Within r2SCAN+SOC, Ti2Sn [P63/mmc] (sheared by +1.2% between the [1-100] and [0001] axes) (remark: doubtful: the average over energy may be far from the value at the Fermi level itself, and can even change the other way) is found to have a density of states within about 0.2 eV of the Fermi level of 0.474 states/eV per atom. SiSSe [Pm] was studied in RPA@r2SCAN, where its energy relative to the Pmm2 order equals -5.968 meV/atom. Within r2SCAN, W2Co3PtNi2 [Pmm2] (-0.75% uniaxial strain along [001]) is found to have a lattice constant a of 3.516 Å, a lattice constant b of 5.280 Å, a lattice constant c of 5.212 Å, a density of 14.71 g/cm³, a mean distance to the nearest neighbour of 2.499 Å and a shortest distance from Co to its first shell of neighbours of 2.466 Å. Ca3SeO6 [R-3] was studied in SevenNet-l3i5 (machine-learned potential) (remark: without LO-TO splitting), where its highest zone-center phonon equals 678 cm-1. Ba3As2Sb [P-62m] (-3.6% biaxial strain in the (10-10) plane) was studied in PBEsol (remark: doubtful: the gap is so narrow that the bands may be crossed or inverted), where its computed band gap equals 0.08 eV. KNaCu2S2 [Pnnm] was studied in PET-OMat-S (machine-learned potential), where its transverse speed of sound in a polycrystal equals 2.697 km/s and its elastic Debye temperature equals 327.6 K. Zr2CrN [P63/mmc] was studied in r2SCAN (remark: not the ground state), where its formation energy equals -0.76 eV/atom. TiPt5P [P4/mmm] ((001)-plane biaxial strain: +3%, cell clamped out of plane) was studied in PET-OMat-S (machine-learned potential), where its energy relative to the unstrained cell equals 37.97 meV/atom and its mean in-plane stress, positive in tension equals 12.28 GPa. Mg2Cd5STe6 [Cm] was studied in PET-MAD-S 1.6 (machine-learned potential), where its formation energy equals -0.76 eV/atom. CuZn2P2O8 [P-1] ((100) in-plane biaxial strain of -1.2%) was studied in PBEsol+DMFT, where its largest lasting moment of a d shell in the paramagnet equals 0.874 μB and its largest instantaneous moment of a d shell equals 0.943 μB. Zr3Br2Cl4 [P3m1] was studied in SevenNet-0+D3(BJ) (machine-learned potential) (remark: without LO-TO splitting), where its highest zone-center phonon equals 274 cm-1. Mn2CoSn [F-43m] (at 15 GPa) was studied in OFR2 (remark: doubtful), where its computed band gap equals 0.00 eV. NaHF2 [R-3m] was studied in LC-ωPBE, where its computed band gap equals 14.76 eV. Au2NiSn [R3m] was studied in r2SCAN, where its volume equals 18.4 Å³/atom. CuNi2AuIn2 [Cmmm] was studied in r2SCAN, where its density equals 9.775 g/cm³, its mean distance to the nearest neighbour equals 2.555 Å, its lattice constant a equals 5.749 Å, its lattice constant b equals 8.362 Å, its lattice constant c equals 4.294 Å and its mean distance from the Cu site to its 10 nearest neighbours equals 2.730 Å. Within HSE06, Ba3Ag2Bi4 [C2/m] is found to have a volume of 35.9 Å³/atom. Mo5Ni2 [C2/m] (pressurized to 9 GPa) was studied in r2SCAN, where its volume equals 13.8 Å³/atom. Mo3Co2NiSi3 [P3m1] (uniaxial [1-100] strain of -1%) was studied in WC, where its density of states within about 0.2 eV of the Fermi level equals 0.601 states/eV per atom. SiSb [R3m] was studied in r2SCAN+D3(BJ), where its volume equals 28.2 Å³/atom. Cd2Zn3S2Te3 [R3m] (-1% biaxial strain in the (0001) plane) was studied in PBEsol (remark: doubtful: the gap is so narrow that the bands may be crossed or inverted), where its computed smallest direct gap equals 0.091 eV. Within PBEsol, CeCuIn2 [Cmcm] (in the unit cell of CePdIn2) is found to have a spin polarisation near the Fermi level of 80.35 % and a largest spin moment on one atom of 0.712 μB. TiRhCu2 [I4/mmm] (uniaxial [100] strain of +1.5%) was studied in r2SCAN-L, where its density of states within about 0.2 eV of the Fermi level equals 0.430 states/eV per atom and its mean Fermi velocity equals 3.710 10⁵ m/s. Mg2CdSn3O6 [Cm] was studied in r2SCAN (remark: doubtful: it includes the strain energy of another functional's geometry), where its formation energy equals -1.78 eV/atom. cubic Bi2Sn2O7 was studied in DD-r2SCANH, where its computed band gap equals 4.29 eV. In experiments on Bi2Sn2O7 (phase not stated), the optical gap is 2.79 eV (powder, direct-transition Tauc plot, UV-vis diffuse reflectance).